Calculations on a 2-atom Ir cluster on TiN(111), with a full layer of O in the places of the next N (lowest form found, unreacted with the surface) with DFT (PBEsol) (remark: the same calculation in r2SCAN+rVV10 missed its lab check; rests on an intact structure that is metastable against reacting with the surface; an idealized termination) yield an energy released per atom when isolated adatoms aggregate into the cluster (positive if exothermic) of 1.49 eV, an E_(N−1) + E$_{1}$ − E$_{N}$ (adsorbed clusters and isolated adatom) of 2.97 eV, an E$_{f}$/atom, referenced to the bulk metal of 4.64 eV and a binding energy per atom relative to free atoms (positive = bound) of 3.74 eV.